First-principles data

Al₂ScB₆ (space group P6/mmm); DFT-r2SCAN; mass per unit volume 3.38 g cm⁻³; energy above the convex hull of competing phases 38 meV per atom; atomization energy per atom 5.71 eV/atom; electronic DOS g(EF) 0.18 per eV per atom
Ga₇Pt₄Y₃ (201̄) (space group C2/m); r2SCAN+rVV10; E_surf 1.48 J m-2
Y7SbS5 (space group Cmcm); DFT-PBEsol; bulk elastic modulus 92 GPa
AlZnAg₂ (space group Pmm2); DFT-r2SCAN; calculated E_gap 0.00 eV
Zr₄MgN₅ (001) (space group I4/m); the study of adsorption in HSE06 (starting from r2SCAN's structures); adsorption energy E_ads of H at the HSE06 level -0.08 eV; adsorption energy E_ads of S at the HSE06 level -0.96 eV; E_ads(H) − E_ads(S) (HSE06) 0.87 eV
bixbyite In2O3 (space group Ia-3), Zn on In's site; the study of a defect (r2SCAN, against HSE06's band edges, with one trapped carrier's self-interaction removed); defect formation energy (DFE) with EF at the center of the band gap, under defect-favoring growth conditions 1.90 eV
MoYN₂ (space group Pnma), isolated Be solute atom; DFT-r2SCAN; N-site substitutional solution enthalpy of Be 2.97 eV; ΔH_sol(Be on N site) at saturation 4.11 eV; volume change per Be atom substituting for N 6.9 Å^3
CuPm₆S₅ (space group C2/m), neutral V_S defect, in the sulfur-rich limit; DFT-r2SCAN; energy of formation 5.04 eV
TlCdBr3 (space group Pnma), (001) surface; DFT-r2SCAN; electron affinity (semilocal DFT) 3.20 eV; semilocal IP 6.44 eV
Nb₃GaO₉ (space group Pmc2₁); DD-r2SCANH with spin-orbit coupling; calculated E_gap 4.67 eV
GaNi₅Fe₂ (space group Fmmm); DFT-r2SCAN; average energy of a set of vacancies 1.30 eV
Mg3Nb6O11 (space group P-3m1); DFT-HSE06; magnetic moment 0.00 Bohr magnetons per atom